Crystal & System & Method & Remark & Core-electron binding energy shift ΔCEBE of Zn 2p from the Zn mean in the defect-free film [eV] \\
\hline
reduced-density amorphous InGaZnO$_{4}$ (ρ = 5.24 g cm⁻³) & Zn atom (neighbours O at 1.87, 1.89, 2.09 and 2.12 Å; nearest metal In at 2.93 Å; 2.89 Å from the defect) at interstitial H (charge +1; as a hydroxyl; nearest metals In at 2.8 Å, Zn at 2.9 Å, In at 3.0 Å, Zn at 3.0 Å and In at 3.1 Å) & r2SCAN ΔSCF & not checked against measurements; a learned potential made the glass; includes a lasting rearrangement of the glass; without the cell's charged background, about 0.2 eV higher per unit of positive charge & 0.14 \\